Q: What does RPBE give for Ni substituting for Si at the coincidence interface of Si-terminated NiSi2(111) with N-terminated TiN(111) (one antisite atom per 0.88 nm², matched at 7:12 surface cells, rotated by 10.9°, TiN strained by -2.8% and -2.8%) (remark: not checked against measurements; an idealized interface, with no sites tried inside the TiN)?
A: The solute segregation energy to the energetically preferred site from a substitutional site in bulk NiSi2 (negative if bound) is 0.34 eV.